Calculations on orthorhombic Ti2CaO5 in Cmcm with G₀W₀@r2SCAN, before the exciton yield a one-shot GW bandgap before subtracting the exciton binding energy of 4.36 eV.
Calculations on tetragonal Ta2PbO6 in P4/mmm with r²SCAN yield a calculated energy gap of 2.64 eV.
With r²SCAN, we obtain for tetragonal AuMg2 in P4/nmm a ρ of 6.88 g/cc, a decomposition energy (negative if stable) of 80 meV per atom, a cohesion energy of 2.71 eV/atom and an electronic density of states at the Fermi level N(EF) of 0.36 per eV per atom.
With r²SCAN, we obtain for rhombohedral Sn2CuSbTe3Se in R3m a total magnetic moment per atom of 0.00 μB per atom.
With anisotropic Eliashberg theory in r2SCAN, we obtain for trigonal Ti8N7 in P-3m1 a Tc (anisotropic Eliashberg, r2SCAN) of 4.3 K.
Calculations on rhombohedral GaBiO3 in R3c with DD-r2SCANH with spin-orbit coupling yield a calculated energy gap of 4.39 eV.
With r2SCAN+rVV10, we obtain for trigonal TlGeAs in P-3m1 a photon-energy span of the hyperbolic band of 0.00 eV, a chroma √(a*² + b*²) of 4, a color coordinate L* of 72, an a* value of -3, a CIELAB b* of 3 and a smallest eigenvalue of the plasma frequency tensor of 3.45 eV.
With a photodiode's simulation (drift-diffusion, with HSE06's gap and carriers and r2SCAN+rVV10's spectrum), we obtain for hexagonal NbRbS2 in P-6m2 (wavelength: 780, thickness: 1500, diameter: 20, bias: 2, gap: HSE06, bands: hse06) a photodiode 3 dB bandwidth of 5.85 GHz, a quantum efficiency η at λ = 780 nm of 100 %, a bandwidth-efficiency product of 5.85 GHz and a saturation current density J_sat of 311.0 A/cm².
Calculations on the hexagonal Zr6SiB11 (0001) surface in P-62m with r²SCAN yield a surface energy σ of 2.95 J/m^2.
With PBE0, we obtain for orthorhombic SnHfO4 in Pmc21 (remark: without LO-TO splitting) a maximum zone-center phonon frequency (no LO-TO splitting) of 775 cm-1.
Calculations on tetragonal Cr2O4F in P4/n (gap: HSE06, wavelength: 193, thickness: 500) with an independent-particle absorption spectrum (r2SCAN, shifted to HSE06's gap) yield a calculated absorption onset relative to the band gap of 0.03 eV, a refractive index at a wavelength of 193 nm of 1.92 and a Δn at 193 nm of 0.179.
Calculations on tetragonal Al2Ga2Cu in I4/mmm (spin-orbit: if heavy) with r²SCAN yield a r2SCAN logarithmically averaged phonon energy ħω_log, with the spin-orbit coupling correction if any of 13.4 meV, a clean-limit London penetration depth (r2SCAN, with any spin-orbit correction) of 25 nm, a clean-limit coherence length (r2SCAN, with any SOC correction) of 880 nm, a superconducting gap variation across the Fermi surface (r2SCAN, SOC-corrected where applicable) of 30 % and a product λ⟨ω²⟩ of EPC constant and mean square phonon frequency in r2SCAN, with any SOC correction of 211 meV².
Calculations on the (001) surface of Mg6GeSb in P4/nmm with r2SCAN+rVV10 yield a surface energy σ of 0.87 J/m^2.
Calculations on Sr2VMoO6 in Fm-3m with r²SCAN yield a volume of 12.0 Å^3/atom.
With HSE, we obtain for zircon-type VLuO4 a total magnetic moment per atom of 0.00 μB per atom.
Calculations on monoclinic Fe2U2C3 in C2/m with r²SCAN (remark: only rough, in a semimetal) yield a ratio of the two largest principal plasma energies (smaller/larger) of 0.64.